AgCl8Li6 [No. 225]; r²SCAN; density: 2.63 g/cm³; energy above competing phases: 22 meV/atom; cohesive energy: 3.26 eV/atom; states at Fermi level: 0.28 per eV per atom
AuLiMgRh [No. 216]; r²SCAN; volume: 14 Å³ per atom
S4TiTl4 [No. 9]; GGA-PBE; density: 5.77 g/cm³; energy above competing phases: -59 meV/atom; cohesive energy: 3.57 eV/atom
Al4O15Sr6Y2 [No. 5]; r²SCAN; calculated least direct gap: 4.89 eV
CsF4Mn [No. 55]; r2SCAN+U; calculated least direct gap: 2.14 eV
O11V5 [No. 2]; r²SCAN; magnetic moment: 0.2 μB per atom
Gd3GaO6 [Cmc21]; r²SCAN; magnetic moment: 0.0 μB per atom
Se4SnSr3 [No. 31]; r²SCAN; volume: 31 Å³ per atom
ordered K1.5Na0.5S [No. 72]; HSEsol; formation energy: -1.1 eV per atom
lithium nickel vanadate (LiNiVO4) [No. 63]; r2SCAN+U; magnetic moment: 0.0 μB per atom
SnSr2 [No. 225]; GGA-PBE; density: 3.76 g/cm³; energy above competing phases: 33 meV/atom; cohesive energy: 2.73 eV/atom; vs experiment: SnSr2 (NiSiTi type, Pnma): density 4.29 g/cm³ (X-ray diffraction)
CaGeMn [No. 129]; r²SCAN; formation energy: -0.6 eV per atom
Lu2Ni17 [R-3m]; r²SCAN; volume: 12 Å³ per atom
Cs2I6LaNa [No. 14]; GGA-PBE; volume: 50 Å³ per atom
CoSiZr4 [No. 97]; r²SCAN; density: 6.57 g/cm³; energy above competing phases: 60 meV/atom; cohesive energy: 5.82 eV/atom; states at Fermi level: 0.73 per eV per atom
BeMg2Te4Zn [No. 82]; r2SCAN+rVV10; volume: 29 Å³ per atom